Simulation summary

Compound & System & Method & Remark & Result \\
\hline
a-InGaZnO$_4$ (low density, 5.53 g/cc) & O atom (neighbours Ga at 1.84 Å (which has 4 O), Ga at 1.85 Å (4 O), Zn at 2.05 Å (5 O); 3.44 Å from the defect) at an O vacancy (charge 0; the missing O was bonded to 2 In and 1 Ga; nearest metals In at 1.5 Å, In at 2.0 Å, Ga at 2.9 Å, Ga at 3.2 Å and In at 3.2 Å) & HSE06 ΔSCF on r2SCAN geometries & not checked against measurements; a learned potential made the glass & O 1s chemical shift in binding energy, referenced to the average of all O sites in the defect-free film -0.08 eV \\
amorphous HfO$_2$ on single-layer WSe$_2$ & O atom (bonded to 1 H at 0.97 Å and 1 Hf at 1.92 Å with an angle of 131°; 1.2 Å into the amorphous HfO2 from the interface) in a stack & PBEsol ΔSCF on HSE06+D3(BJ) geometries & atoms' shifts narrowly missed their lab check; one small model of the interface & O 1s core-level shift with respect to the mean binding energy in the a-HfO$_2$ interior -0.20 eV; initial-state shift ΔE$_B$ of the O 1s level relative to its mean in the interior of the amorphous HfO$_2$ -0.76 eV; screening contribution to the O 1s binding energy shift relative to the average in the amorphous HfO$_2$ interior 0.56 eV \\